DFT results

BaCaF2Cl2 in #99, +1.6% uniaxial strain parallel to [001] by HSE06@PBE -> computed min. direct gap 6.463 eV